{"formula": "Mo2SeTe3", "sg": "P3m1", "case": "neutral Se vacancy, 24-atom cell", "xc": "PBE", "remark": "doubtful", "total spin moment ms of the cell [Bohr magnetons]": 0.110, "maximum site-projected spin moment [Bohr magnetons]": 0.043}